* beta-quartz silicon dioxide, [0001] axis strained uniaxially by -1%: PET-OMAD-S (machine-learned potential) E(ε) − E(0) 0.409 meV atom⁻¹, uniaxial stress (tension positive) -0.941 GPa
* BiGe2InSe5 (P3m1, no. 156): PBEsol (remark: doubtful: it includes the strain energy of another functional's geometry) formation energy -0.3 eV/atom
* Pd (Fm-3m): r2SCAN average DOS within approximately ±0.2 eV of the Fermi level 2.081 states/eV per atom, avg. Fermi velocity v_F 2.857 10⁵ m/s
* Sr2HfSnO6 (P4/mmm), started as P4mm: HSE06@PBE computed electronic band gap 4.5 eV